Calculated properties

TaTiNi10 [C2/m] / r2SCAN / electronic density of states near the Fermi level (within about 0.4 eV): 0.984 states/eV per atom / Hill shear modulus: 93.85 GPa / isotropic Young's modulus in the Voigt–Reuss–Hill (VRH) scheme: 247.2 GPa / E_mix (ref. TaNi5 and TiNi5, both Cmmm): -0.891 meV atom⁻¹ / Poisson's ratio from the Hill-averaged bulk and shear moduli: 0.317 / polycrystalline P-wave velocity: 5.919 km/s
Sr5Bi3 [No. 193], yttrium atom occupying a strontium lattice site (Y(Sr)) (3-fold site), substituted fraction x = 1/20 / HSEsol / electronic density of states near the Fermi level (within about 0.4 eV): 0.235 states/eV per atom
Zr8CO3 [No. 12], neutral missing zirconium atom (v(Zr)) (site 3 of 3), 36 atoms per supercell / r2SCAN / electronic density of states near the Fermi level (within about 0.4 eV): 0.599 states/eV per atom
SrAlSi2 [No. 164], neutral missing aluminum atom (v(Al)), 32 atoms per supercell / HSE06 / electronic density of states near the Fermi level (within about 0.4 eV): 0.224 states/eV per atom